First-principles data

When KF (100) (Fm-3m) grown on CdP2 (100) (Pna21), lattice match 2 is calculated with r2SCAN+rVV10 with HSE06 band edges, the valence band offset ΔE_v (positive if lower in CdP2) is -4.48 eV and the conduction band offset ΔE_c (positive if lower in CdP2) is 1.81 eV.

We ran r2SCAN+rVV10 on the MgSc2S4 (110) (Fd-3m)/YScO3 (100) (Pnma) interface and found that its interfacial work of separation is 1.11 J m⁻², its shortest distance across the interface is 1.92 angstrom and its interface dipole barrier is 1.16 eV.